DFT results

| Formula | Symmetry | System | Functional | Result |
|---|---|---|---|---|
| cristobalite-like GeSe₂ | I-42d, no. 122 | Cl_Se defect | HSE | shortest Cl–Ge bond length, q = +1 2.40 Å; displacement of Cl from the lattice site in charge state +1 0.34 Å; shortest Cl–Ge bond length, q = -1 2.16 Å; displacement of Cl from the lattice site in charge state -1 0.94 Å |
| Ge | - | Clᵢ defect | HSE | shortest Cl–Ge bond length, q = +1 2.24 Å |